Computed values

A thin (001)-oriented layer of Hf2IrPd (around 9 Å in thickness, indices relative to the ordered structure's axes, outermost Ir exchanged for Rh) was studied in PBEsol, where its mean density of states in a window of roughly ±0.2 eV centred on EF equals 0.727 states/eV per atom.
Mg3Pd2Ag3 (P-62m) was studied in optB88-vdW, where its mean density of states in a window of roughly ±0.2 eV centred on EF equals 0.336 states/eV per atom.